Computed values

Rb-Au-Bi compound Rb2AuBi (space group Cmcm, No. 63); r2SCAN+rVV10; crystal density: 6.28 g cm⁻³; energy above the lowest-energy combination of other phases: -28 meV/atom; energy of cohesion: 2.49 eV/atom
NaLuF4 (sodium lutetium fluoride) (space group Cmc21, No. 36); r2SCAN+rVV10; crystal density: 4.69 g cm⁻³; energy of cohesion: 5.39 eV/atom